Simulation summary

Q: What does GGA-PBE give for C3 Hf5 N3 Nb1 (P3m1, #156)?
A: The E_f is -1.35 eV per atom.

Task: estimate the SevenNet-0 (machine-learned potential) result for Cd3 Se4 Zn1 (P4̄3m, #215).
Answer: V/N 28.3 Å^3/atom